DFT results

Task: estimate the rev-vdW-DF2 result for PdBr2 (C2/c).
Answer: mean distance from Br to its 2 nearest neighbours 2.462 Å